We ran r2SCAN+rVV10 on Fr₂RbCmCl₆ (Fm3̄m) and found that its ΔEf is -2.4 eV per atom. When SrCu2Sb2O4Se2 (I4/mmm) is calculated with r2SCAN+rVV10, the bare intraband plasma frequency ħω_p is 2.75 eV, the lowest of the three principal unscreened plasma energies is 0.43 eV, the energy of the lowest-lying plasmon is 1.64 eV, the optical transparency window width ΔE above the plasmon is 0.00 eV, the solar absorptance αs (opaque) is 70 % and the light transmittance τv of a 10 nm layer is 84 %. We ran r²SCAN on Sc₅Ni₄Au (P4/mmm) and found that its reflectivity at 450 nm is 35 %, its reflectivity at 550 nm is 32 %, its reflectivity at 633 nm is 39 % and its reflectivity at 650 nm is 42 %. When YNi₅Si₃ (Pnma) is calculated with r²SCAN, the N_4d(EF) of Y in states/(eV·Y atom) is 0.53, the N_3d(EF) of Ni in states/(eV·Ni atom) is 0.45 and the N_3p(EF) of Si in states/(eV·Si atom) is 0.29. When Hg₂As₃Br (C2/c) is calculated with r2SCAN+rVV10 shifted to the HSE06 gap, the calculated absorption onset energy minus bandgap is 0.38 eV, the direct absorption onset at α = 10 μm⁻¹ is 2.03 eV, the absorption coefficient at 589 nm from direct transitions is 18 per μm and the theoretical maximum power conversion efficiency of a 0.5 μm thick solar cell from direct absorption is 19.5 %. We ran r²SCAN on LiTi₃N₄ (Cmmm) and found that its occupation n_3d per Ti atom is 2.3, its centre of gravity of the occupied Ti 3d states with respect to the Fermi energy is -4.22 eV, its occupation n_2p per N atom is 4.2 and its centre of gravity of the occupied N 2p states with respect to the Fermi energy is -4.27 eV. We ran r²SCAN on gamma-lithium beryllium silicate and found that its ΔE(VB1–VB2) is 0.53 eV. We ran r2SCAN+U on MnFe₃(PO₄)₄ (Pc) and found that its hole effective mass at 3 degrees from the crystallographic a direction is 6.8 m₀ and its hole effective mass at 3° from the normal to the ab plane is 29 m₀. When Fe₇Zn (Fm3̄m) is calculated with r²SCAN, the reflectivity at 450 nm is 51 %, the reflectivity at 550 nm is 58 %, the reflectivity at 633 nm is 61 % and the reflectivity at 650 nm is 62 %. When Ba5Ru2O9Cl2 (P63/mmc) is calculated with r²SCAN, the stiffness coefficient c11 is 106 GPa, the stiffness coefficient c12 is 35.5 GPa, the stiffness coefficient c13 is 30.7 GPa, the stiffness coefficient c33 is 102 GPa and the stiffness coefficient c44 is 12.6 GPa. When MnFe₃Cr₂(PO₄)₆ (P1) is calculated with r2SCAN+U, the cell volume per atom is 12 Å3/atom. When Sc₂V₄Cu₃C₃ (C2/c) is calculated with r²SCAN, the mean Bader charge on scandium atoms is 1.63 e, the mean Bader charge on vanadium atoms is 1.21 e, the mean Bader charge on copper atoms is -0.86 e and the mean Bader charge on carbon atoms is -1.84 e. When AgAuBi₆ (R3̄) is calculated with r2SCAN+rVV10, the principal EFG component Vzz at the Ag site is 5.58 ×10²¹ V/m², the η of the EFG at Ag is 0.00, the principal EFG component Vzz at the Bi site is -12.6 ×10²¹ V/m², the η of the EFG at Bi is 0.65, the magnitude of the Bi quadrupole coupling constant is 129 MHz and the highest Bi NQR frequency is 20.8 MHz. When Ca₂Sc₄Bi₃O₂ (I4/mmm) is calculated with r²SCAN, the interband part of Im ε(ω) at a photon energy of 0.5 eV is 25, the interband part of Im ε(ω) at a photon energy of 0.75 eV is 13, the interband part of Im ε(ω) at a photon energy of 1 eV is 16, the interband part of Im ε(ω) at a photon energy of 1.25 eV is 7.4, the interband part of Im ε(ω) at a photon energy of 1.5 eV is 5.5 and the interband part of Im ε(ω) at a photon energy of 2 eV is 4.6. When Pd₃Ag₂Sb₂ (R3̄m) is calculated with r²SCAN, the principal EFG component Vzz at the Ag site is -4.24 ×10²¹ V/m², the η of the EFG at Ag is 0.00, the principal EFG component Vzz at the Sb site is 8.40 ×10²¹ V/m², the η of the EFG at Sb is 0.00, the magnitude of the Sb quadrupole coupling constant is 110 MHz and the highest Sb NQR frequency is 33.1 MHz. When TaBe₂ (Fd3̄m) is calculated with r²SCAN, the interband part of Im ε(ω) at a photon energy of 3 eV is 16 and the interband part of Im ε(ω) at a photon energy of 5 eV is 7.5.